DFT results

TiN(001)/amorphous HfO2/TiN(001) with an excess of 5.2 O atoms nm⁻², Hf atom (bonded to 6 O at 1.97 to 2.33 Å and 1 N at 2.54 Å; 2.5 Å into the amorphous HfO2 from the electrode's outer plane) in a stack by DFT-r2SCAN (remark: one small model of the interface; the stack has a lower, rebuilt form) → Hf Bader charge (ground state) 2.65 e, occupancy gain of the atom carrying the core hole (states within about ±1 eV of EF) 0.08
interstitial H in non-crystalline InGaZnO4 by DFT-r2SCAN (remark: a learned potential made the glass; not checked against measurements; the RPA puts such levels lower in energy; some of its traps are shallow in r2SCAN, and may ionise in a larger cell) → std. dev. over samples of the +1/-1 transition energy level, most stable site for each charge 0.16 eV
gas-phase reaction SiH(NMe2)3 → Si(NMe2)3 + H by a collision-limit estimate on ωB97M-V//PBE0-D3(BJ) (remark: not checked against measurements) → upper-bound log10 k(p→∞) at 200 °C, with k in s⁻¹ -26.8, upper-bound log10 k(p→∞) at 300 °C, with k in s⁻¹ -19.1, upper-bound log10 k(p→∞) at 400 °C, with k in s⁻¹ -13.6
S at the asymmetric 104° grain boundary (2 -3 5)/(-1 0 -1) in MnP-type NiSi, lowest arrangement found, 3.16 solute atoms per nm² by DFT-r2SCAN (remark: not checked against measurements; the solute changed the boundary's structure; a lower structure may exist) → average ΔE_seg per solute relative to the lowest-energy bulk site in NiSi (negative values favor segregation) -3.33 eV